Simulation summary

Compound	Symmetry	Case	Method	Result
CoRhNi4Zn2C2	I4/mmm	-	GGA-PBEsol	enthalpy of formation -0.10 eV atom⁻¹
La5InSe4	I4/m, #87	uniaxial strain ε = +2% along [110]	r²SCAN	density of electronic states g(E) within roughly 0.2 eV on either side of the Fermi level 0.452 states/eV per atom; total energy per atom referenced to zero strain 2.971 meV atom⁻¹; σ (uniaxial, tension positive) 1.617 GPa
Pb3GeS4	Pmn21, #31	-	r²SCAN	enthalpy of formation -0.55 eV atom⁻¹
monoclinic Gd2O3	-	-	HSE	largest atomic spin magnetic moment 6.847 μ_B